DFT-r2SCAN predicts that TaW7(211) (space group Im-3m) (outermost layer a half-occupied layer of W, subsurface TaW3) has an outer atoms move out from slab middle (W) of -0.24 Å.

DFT-r2SCAN gives Li2EuGeS4(100) (space group I-42m) (outermost layer 2 S, subsurface Li2EuGe) an outer atoms move out from slab middle (S) of 0.09 Å.

r²SCAN+U predicts that the (110) surface of AgCuCrF6 (space group C2/c) (ending in Cu (out of CuCrF) over 2 F (out of 3 F), F (out of 3 F), CrF (out of CuCrF) and F) has an outer atoms move out from slab middle (Cu) of -0.37 Å.

DFT-r2SCAN gives the (010) surface of SnO2 (space group Pbcn) (ending in 2 O over 2 Sn) an outer atoms move out from slab middle (O) of 0.09 Å.

DFT-r2SCAN predicts that SrLaRh4(100) (space group F-43m) (outermost layer a half-occupied layer of La, subsurface 2 Rh) has an outer atoms move out from slab middle (La) of -0.41 Å.

DFT-r2SCAN predicts that Ba3CdTa2O9(0001) (space group P-3m1) (outermost layer a half-occupied layer of Cd, subsurface Ba) has an outer atoms move out from slab middle (Cd) of -0.30 Å.

DFT-r2SCAN gives the (001) surface of Rb2RuO4 (space group Pnma) (ending in Rb over 2 O) an outer atoms move out from slab middle (Rb) of -0.17 Å.

DFT-r2SCAN gives L10 MnPd(101) (space group P4/mmm) (outermost layer MnPd, subsurface MnPd) an outer atoms move out from slab middle (Mn) of 0.03 Å and an outer atoms move out from slab middle (Pd) of -0.06 Å.

DFT-r2SCAN predicts that CaSc4Rh5(101) (space group P4/mmm) (outermost layer a half-occupied layer of CaRh, subsurface ScRh) has an outer atoms move out from slab middle (Rh) of -0.37 Å and an outer atoms move out from slab middle (Ca) of 0.04 Å.

DFT-r2SCAN gives the (110) surface of Er5Mg24 (space group I-43m) (ending in 2 Mg over ErMg2) an outer atoms move out from slab middle (Mg) of -0.20 Å.

r²SCAN+rVV10 predicts that chalcopyrite ZnSiSb2(110) (outermost layer ZnSiSb2, subsurface ZnSiSb2) has an outer atoms move out from slab middle (Zn) of -0.49 Å and an outer atoms move out from slab middle (Si) of -0.52 Å.

DFT-r2SCAN gives KPO3NH3(001) (space group P21/c) (outermost layer K, subsurface O) an outer atoms move out from slab middle (K) of -0.25 Å.

DFT-r2SCAN predicts that Ba3Sr4O7(011) (space group Immm) (outermost layer a half-occupied layer of O, subsurface Sr, O, Sr, O and Ba) has an outer atoms move out from slab middle (O) of -0.19 Å.

r²SCAN+rVV10 predicts that Ba3Bi2Se6(001) (space group C2/m) (outermost layer a half-occupied layer of Se, subsurface Bi) has an outer atoms move out from slab middle (Se) of -0.03 Å.

r²SCAN+rVV10 gives Y3PTe2(131) (space group C2/m) (outermost layer Y, subsurface YPTe2) an outer atoms move out from slab middle (Y) of -0.37 Å.

DFT-r2SCAN predicts that the (210) surface of V4SiSe4S4 (space group F-43m) (ending in Se (out of VSe) over S (out of SeS2), V, SeS (out of SeS2), V (out of VSe) and Si) has an outer atoms move out from slab middle (Se) of -0.02 Å.

r²SCAN+rVV10 predicts that C2H10AlB5N2O10(010) (space group Pc) (outermost layer H (out of OH), subsurface O (out of OH) and H) has an outer atoms move out from slab middle (H) of 0.14 Å.

DFT-r2SCAN predicts that the (121) surface of Sr3CaGe2 (space group Ibam) (ending in Sr over Sr and SrCa) has an outer atoms move out from slab middle (Sr) of -0.70 Å.

DFT-r2SCAN predicts that MoSn2(10-10) (space group P6222) (outermost layer a half-occupied layer of Mo2Sn4, subsurface Sn) has an outer atoms move out from slab middle (Mo) of -0.19 Å.

DFT-r2SCAN predicts that NaH3Se2O6(011) (space group P21/c) (outermost layer H, subsurface Se, O, O and H) has an outer atoms move out from slab middle (H) of -1.01 Å.

DFT-r2SCAN gives Cu3Si(010) (space group Pmmn) (outermost layer a half-occupied layer of Cu, subsurface CuSi) an outer atoms move out from slab middle (Cu) of -0.21 Å.

DFT-r2SCAN gives TaZn2(10-10) (space group P63/mmc) (outermost layer a half-occupied layer of Zn, subsurface 2 Zn and Ta2Zn) an outer atoms move out from slab middle (Zn) of -0.29 Å.

DFT-r2SCAN predicts that the (001) surface of CaMgAu (space group Pnma) (ending in Ca over Au) has an outer atoms move out from slab middle (Ca) of -0.04 Å.

DFT-r2SCAN gives the (10-12) surface of MgCN2 (space group P63/mmc) (ending in N over C) an outer atoms move out from slab middle (N) of -0.30 Å.